DFT results

Calculations on trigonal GeSi₃ (P3m1, trigonal) (-2.4% (0001) biaxial strain) with GW (G0W0 from PBE) yield a theoretical bandgap energy of 0.78 eV.

With PET-OMAD-S (machine-learned potential), we obtain for trigonal TaSiC₂ (P3m1, trigonal) an average volume per atom of 12.2 Å^3/atom.

Calculations on trigonal SnReSTe₃ (P3m1, trigonal) (under 2 GPa) with rev-vdW-DF2 yield a N(E) within ~0.2 eV of EF of 0.589 states/eV per atom.

Calculations on rhombohedral TiZrO₄ (R-3m, rhombohedral) (under 3 GPa) with PBEsol yield a volume strain εV of -1.115 %.